DFT results

| Compound | Symmetry | Theory | Intrinsic carrier concentration at 900 K [per cm³] |
|---|---|---|---|
| silver copper aluminum telluride AgCuAl2Te4 | I-42m | HSE06 + SOC | 8.4e+15 |